When the reaction AgBr* → Ag vacancy + AgBr(g) at a top Ag atom (originally bonded to 4 Cl) on AgCl(100) (1.81 nm² cell) is calculated with r2SCAN+rVV10 (remark: not checked against measurements; the whole slab distorted, so it may not be the real surface), the energy to desorb the etch product is 3.10 eV.
When the reaction NiBr2* → Ni vacancy + NiBr2(g) at a top Ni atom (originally bonded to 5 F) on (110) NiF2 surface (1.20 nm² cell) is calculated with RPBE//r2SCAN+rVV10 (remark: not checked against measurements), the energy to desorb the etch product is 1.43 eV.
We ran r2SCAN+rVV10 on the reaction Zr(OCH3)3* + F* → Zr vacancy + ZrF(OCH3)3(g) at a top Zr atom (originally bonded to 6 F) on β-ZrF4(-111) (1.80 nm² cell) (remark: not checked against measurements; a state may be metastable) and found that its energy to desorb the etch product is 3.31 eV.
We ran HSE06-D3(BJ)//r2SCAN+rVV10 on the reaction Cu(SCH3)2* → Cu vacancy + Cu(SCH3)2(g) at a top Cu atom (originally bonded to 4 Cl) on (001) CuCl2 surface (1.67 nm² cell) (remark: not checked against measurements; a lower magnetic state may exist; its electronic state is in doubt) and found that its energy to desorb the etch product is 4.30 eV.
When the reaction Zr(SCH3)4* → Zr vacancy + Zr(SCH3)4(g) at a top Zr atom (originally bonded to 6 F; already out on the surface, 6.4 Å from its lattice site) on fluorinated (-111) surface of monoclinic ZrO2 with 18.0 F atoms per nm² (in a rebuilt form of the surface, 1.33 nm² cell) is calculated with rev-vdW-DF2//r2SCAN+rVV10 (remark: not checked against measurements; a state may be metastable; includes a rearrangement of the surface; the surface has many rebuilt forms, and lower ones may exist; the surface is metastable, as it has a lower form), the energy to desorb the etch product is 3.15 eV.
We ran HSE06-D3(BJ)//r2SCAN+rVV10 on the reaction BaI2* → Ba vacancy + BaI2(g) at a top Ba atom (originally bonded to 7 F) on (111) BaF2 surface (1.48 nm² cell) (remark: not checked against measurements; a state may be metastable) and found that its energy to desorb the etch product is 6.07 eV.
We ran rev-vdW-DF2//r2SCAN+rVV10 on the reaction ZrI2* + 2 F* → Zr vacancy + ZrF2I2(g) at a top Zr atom (originally bonded to 6 F) on β-ZrF4 (-111) surface (1.80 nm² cell) (remark: not checked against measurements) and found that its energy to desorb the etch product is 1.45 eV.
When the reaction YH* + 2 F* → Y vacancy + YHF2(g) at a top Y atom (originally bonded to 3 O and 3 F) on F-covered bixbyite Y2O3(111) with 3.1 F atoms per nm² (1.94 nm² cell) is calculated with HSE06-D3(BJ)//r2SCAN+rVV10 (remark: not checked against measurements), the energy to desorb the etch product is 8.53 eV.
When the reaction In(CF3COO)2* + F* → In vacancy + InF(CF3COO)2(g) at a top In atom (originally bonded to 6 F) on (01-12) InF3 surface (1.17 nm² cell) is calculated with rev-vdW-DF2//r2SCAN+rVV10 (remark: not checked against measurements; a state may be metastable), the energy to desorb the etch product is 4.03 eV.
We ran ωB97M-V//r2SCAN+rVV10 on the reaction Ni(CH3COO)2* → Ni vacancy + Ni(CH3COO)2(g) at a top Ni atom (originally bonded to 5 Cl) on (10-14) NiCl2 surface (1.44 nm² cell) (remark: not checked against measurements; a structure isn't fully relaxed; another spin state is close in energy) and found that its energy to desorb the etch product is 3.38 eV.
When the reaction FeCl2(CO)* → FeCl2(CO)(g) at the added Fe atom (originally bonded to 4 Fe) on Fe(110) with an adatom (1.44 nm² cell) is calculated with r2SCAN+rVV10 (remark: not checked against measurements; a ligand lies nearer to the terrace than to the adatom; a state may be metastable), the energy to desorb the etch product is 5.17 eV.
We ran rev-vdW-DF2//r2SCAN+rVV10 on the reaction Sr(dmae)2* → Sr vacancy + Sr(dmae)2(g) (dmae = 2-dimethylaminoethoxide) at a top Sr atom (originally bonded to 7 F) on (111) SrF2 surface (1.29 nm² cell) (remark: not checked against measurements; crowded by its periodic images) and found that its energy to desorb the etch product is 6.11 eV.
We ran r2SCAN+rVV10 on the reaction La(tfac)3* → La vacancy + La(tfac)3(g) (tfac = trifluoroacetylacetonate) at a top La atom (originally bonded to 8 Cl) on (10-10) LaCl3 surface (1.96 nm² cell) (remark: not checked against measurements) and found that its energy to desorb the etch product is 4.15 eV.
We ran rev-vdW-DF2//r2SCAN+rVV10 on the reaction Sn(C2H5)3* + F* → Sn vacancy + SnF(C2H5)3(g) at a top Sn atom (originally bonded to 6 F) on (001) SnF4 surface (1.65 nm² cell) (remark: not checked against measurements; a state may be metastable) and found that its energy to desorb the etch product is 2.26 eV.
When the reaction Al(SCH3)3* → Al vacancy + Al(SCH3)3(g) at a top Al atom (originally bonded to 3 F and 3 O) on fluorinated α-Al2O3(0001), θ(F) = 10.2 nm⁻² (in a rebuilt form of the surface, 1.37 nm² cell) is calculated with RPBE//r2SCAN+rVV10 (remark: not checked against measurements; a state may be metastable; the surface has many rebuilt forms, and lower ones may exist), the energy to desorb the etch product is 3.07 eV.
When the reaction Hf(HCOO)2* + 2 F* → Hf vacancy + HfF2(HCOO)2(g) at a top Hf atom (originally bonded to 6 F) on amorphous-phase HfOF2 (1.39 nm² cell) is calculated with r2SCAN+rVV10 (remark: not checked against measurements; a state may be metastable; one site of one small amorphous model), the energy to desorb the etch product is 4.07 eV.
We ran HSE06-D3(BJ)//r2SCAN+rVV10 on the reaction GaBr3* → Ga vacancy + GaBr3(g) at a top Ga atom (originally bonded to 6 F) on sixfold-coordinated site on GaF3(01-12) (2.01 nm² cell) (remark: not checked against measurements; a state may be metastable) and found that its energy to desorb the etch product is 2.26 eV.